According to PBE, the (10-10) surface plane of hcp Cu (6.6 Å thick film) has a work function φ of 4.65 eV. In the lab, Cu (Fm-3m) shows a work function of 4.65 eV (clean metal electrode).
At the PBEsol level, the (101) surface plane of C16 Zr2Fe (8.3 Å thick film) shows a work function φ of 3.76 eV.